Computed values

Calculations on substitutional Pb on the In site (PbIn) (site 3 of 3) in YIn6GaN8 (space group P-42m) (1 out of 12) with DFT-PBEsol yield a substitution energy E_sub of 1.60 eV.